Calculations on Fe3NiAs4 (Pm) with r²SCAN+rVV10 yield a largest atom-resolved magnetic moment of 2.09 μ_B, a saturation magnetization of 0.20 T and a magnitude of the spin polarisation of the Fermi-level density of states of 53 %.
Calculations on VCrC2 (P4/mmm) with PBEsol yield a largest atom-resolved magnetic moment of 0.60 μ_B, a saturation magnetization of 0.00 T, a magnitude of the spin polarisation of the Fermi-level density of states of 0.00 % and a magnetic energy difference ΔE = E_other − EFM (lowest-energy other order) of -6 meV per magnetic atom.
With G0W0 from r²SCAN, we obtain for LiGa(CO3)2 (R-3) (start: r²SCAN) a min. Eg^dir (G0W0, r2SCAN start) of 8.09 eV and a ΔEg (direct minus fundamental, G0W0 from r²SCAN) of 0.75 eV.
Calculations on Zr2Ge (I4/mcm) with r²SCAN+rVV10 yield a volume of 20 Å^3/atom.